crystal	space group	system	method	remark	result
titanium indium nitride Ti₄InN₂	Cmcm, No. 63	-	r²SCAN	-	bulk modulus 177 GPa
In₃AsTe₃	Cm, No. 8	-	HSEsol	-	total magnetic moment per atom 0.0 Bohr magnetons per atom
Si₃As₄	P-43m, No. 215	(100) slab	band alignment in G0W0 (on r²SCAN's bands)	-	ionization energy (G0W0) 5.74 eV; G0W0 electron affinity of the most stable surface 4.64 eV
ZnAg₂GeTe₃S	Cm, No. 8	-	HSE06+D3	-	total magnetic moment per atom 0.0 Bohr magnetons per atom
GaCdSbTe	R3m, No. 160	aluminum in an interstitial position	r²SCAN+rVV10, against HSE06's band edges	-	energy separation between the deepest defect level and the nearest band edge 0.29 eV
V5Al2	C2/m	-	r²SCAN	-	highest magnetic moment on any atom 1.27 Bohr magnetons; magnetic polarization J 0.00 T; absolute spin polarisation at the Fermi level 0.00 %; energy change from FM to the most stable non-FM ordering -24 meV per magnetic atom
Ca16Ge15O48N	P-1	-	r²SCANh	the magnetic order is undecided	highest magnetic moment on any atom 0.30 Bohr magnetons; magnetic polarization J 0.01 T
iridium germanide Ir₃Ge₂	Cmcm, No. 63	-	r²SCAN	-	shear modulus 99 GPa; Young's modulus (Y) 263 GPa
BeZnSi₂N₄	Pc, No. 7	-	derived from a search for surface states (r²SCAN)	may differ on a face or cut of like energy	bulk bandgap retention at the surface with a semilocal functional 54 %
Cd4SeS3	Pmn21	Cu on Cd's site	r²SCAN+rVV10, against HSE06's band edges	-	energy of the defect's acceptor level (E_VBM = 0) 1.02 eV; energy separation between the deepest defect level and the nearest band edge 1.02 eV
cadmium zirconium nitride CdZr₃N₄	I4/mmm, No. 139	-	r²SCAN	-	calculated bandgap energy 0.0 eV
Ba-Au-Zn compound BaAu₂Zn₃	C2/m, No. 12	compare: structure	PBEsol against the same structure relaxed again	-	ΔE (PBEsol) with respect to the trial's reported lower-lying structure 48 meV atom⁻¹
sodium strontium phosphide NaSrP	P-62m, No. 189	-	derived from HSE06, and from the study of doping limits (r²SCAN, against HSE06's band edges)	-	energy difference between the n-type and p-type doping limits 2.28 eV
Hf2Ti2N3	C2/m	-	r²SCAN+rVV10	-	ρ 9.84 g/cm3; E_hull (compound itself excluded from the hull) -1 meV atom⁻¹; cohesive energy of the solid 7.19 eV/atom; DOS(EF) 0.42 per eV per atom
BeMgGe₂As₄	I-4, No. 82	-	HSE	-	calculated bandgap energy 1.3 eV
Nb-Mo compound NbMo	Cmmm, No. 65	(001) slab, slab: large	RPBE	-	Ead of N using RPBE -1.54 eV